1. Rb5AsSe4Cl2 (#38): r²SCAN+rVV10 heat of formation -1.35 eV atom⁻¹
2. YRhIn4 (#63): DFT (r2SCAN) worst-axis resistivity scaling figure of merit ρ0 × λ 30.0 ×10⁻¹⁶ Ω m²
3. C15H13BrCl2N2O3 (#2): r²SCAN+rVV10 energy separation between the two highest valence bands 0.00 eV
4. Li2Pd(OH)6·2H2O (P21/c): r²SCAN + spin-orbit coupling valence-band spin-splitting energy 0.00 meV, spin-splitting parameter α of the valence band 0.00 eV Å, conduction band spin-splitting energy 0.00 meV, conduction band spin splitting parameter αc 0.00 eV Å
5. SrBeUN3 (#11): r²SCAN shifted to the HSE06 gap absorption threshold for vertical transitions at α = 1 μm⁻¹ 2.78 eV, calculated absorption onset relative to the band gap 0.09 eV, absorption threshold for vertical transitions at α = 10 μm⁻¹ 4.19 eV, α_direct at λ = 589 nm 0.00 per μm, ideal solar cell efficiency for a 0.5 μm thick absorber with direct absorption only 7.1 %
6. GaZr2(PO4)3 (#167): DFT (r2SCAN) energy separation between the two highest valence bands 0.00 eV
7. C18H14F4I2N2S2 (#2): r²SCAN+rVV10 shifted to the HSE06 gap absorption threshold for vertical transitions at α = 1 μm⁻¹ 4.47 eV, calculated absorption onset relative to the band gap 0.05 eV, absorption threshold for vertical transitions at α = 10 μm⁻¹ 4.61 eV, α_direct at λ = 589 nm 0.00 per μm, ideal solar cell efficiency for a 0.5 μm thick absorber with direct absorption only 0.0 %
8. Zr2AlGe (#11): DFT (r2SCAN) worst-axis resistivity scaling figure of merit ρ0 × λ 36.1 ×10⁻¹⁶ Ω m²
9. K2LiAsBr6 (#148): r²SCAN+rVV10 shifted to the HSE06 gap absorption threshold for vertical transitions at α = 1 μm⁻¹ 3.56 eV, calculated absorption onset relative to the band gap 0.27 eV, absorption threshold for vertical transitions at α = 10 μm⁻¹ 3.65 eV, α_direct at λ = 589 nm 0.00 per μm, ideal solar cell efficiency for a 0.5 μm thick absorber with direct absorption only 0.9 %
10. W3Fe (#65): DFT (r2SCAN) bare intraband plasma frequency ħω_p 5.62 eV, lowest of the three principal unscreened plasma energies 3.29 eV, αs (opaque sample) 37 %, visible light transmission (VLT) through a 10 nm film 17 %, spectral width of the hyperbolic regime 0.00 eV, avg. Im ε_inter for λ from 800 to 2500 nm 47
11. PdPtZn2 (#225): DFT (r2SCAN) Drude plasma frequency 7.17 eV, root-mean-square Fermi velocity 8.89 ×10⁵ m/s, λ × ρ0 9.32 ×10⁻¹⁶ Ω m²
12. Rb2WCl2F4 (C2/m): r²SCAN+U magnetic moment 0.00 μB/atom